According to strained cells' levels (r²SCAN, without spin-orbit coupling), Rh2CaO4 in Pnma has an electron deformation potential of 4.3 eV.